Computed values

Within PET-OMAD-S (machine-learned potential), cubic double perovskite Ba$_{2}$YNbO$_{6}$ (-2% isotropic strain within the (111) plane) is found to have an elastic strain energy of 8.980 meV/atom and a ⟨σ$_{∥}$⟩ (tension positive) of -4.874 GPa.